Crystal & System & Theory & Remark & Shortest Cl–H distance between the molecule and the surface (Cl in the molecule, H in the surface) [angstrom] & Bader charge of the adsorbate [e] \\
\hline
methylated amorphous SiO2 (a model of SiOCH), with 2.8 Si-CH3 and 1.4 OH per nm² & dichlorodimethylsilane adsorbed, 1.45 nm² cell & r2SCAN+rVV10 & one patch of a glass that a learned potential made; the slab may have a lower form & 2.49 & 0.02 \\